First-principles data

Compound  Symmetry  Case  Theory  Result
NbN  I4_1md  (110) face, 5.1 Å thick film  DFT-r2SCAN  mean distance to the nearest neighbour 2.115 Å; distance between the film's outermost nuclei 4.018 Å; shortest distance between two atoms 2.091 Å
InP  -  (110) thin film, thickness ≈ 10 Å, Al substituted for the outermost In  DFT-PBE  mean distance to the nearest neighbour 2.572 Å; height between the outermost atoms 7.730 Å; distance from a replaced site to the nearest atom of the rest of the film 2.408 Å
AlCu  -  (11-20) thin film, thickness ≈ 10 Å, Ga substituted for the outermost Al  DFT-PBEsol  mean distance to the nearest neighbour 2.478 Å; distance from a replaced site to the nearest atom of the rest of the film 2.453 Å
CdZn2Te3  P3m1  (11-20) face, 8.9 Å thick film  DFT-PBE  mean distance to the nearest neighbour 2.667 Å; distance between the film's outermost nuclei 7.578 Å; shortest distance between two atoms 2.617 Å